Calculated properties

NaCaCeCl6 (space group P-31c) | r2SCAN+U | ΔE to next VB (same spin): 0.00 eV | splitting between the highest spin-up and highest spin-down valence states: 1.96 eV
marinite Li2Co(SO4)2 | r2SCAN+U | ΔE to next VB (same spin): 0.04 eV